Computed values

Formula  System  Functional  Remark  ¹¹⁵In NQCC (C_Q) [MHz]  Electric field gradient asymmetry parameter
amorphous InGaZnO_x (In/Ga/Zn molar ratio 1/1/4)  In atom (bonded to 6 O; 3.59 Å from the defect) at an O vacancy with one H 3.4 Å away (charge -1; as H on metal; the missing O was bonded to 1 Ga and 2 Zn; the metals nearest to the vacant site are Zn at 1.6 Å, Zn at 1.7 Å, Zn at 2.1 Å, Zn at 2.2 Å and Zn at 3.3 Å)  r2SCAN  such values missed their lab check, which had only other elements; a learned potential made the glass; it may ionize in a larger cell; metals trap two of the electrons, and in HSE06 such forms are almost never as stable as charge +1; includes a lasting rearrangement of the glass  209  0.56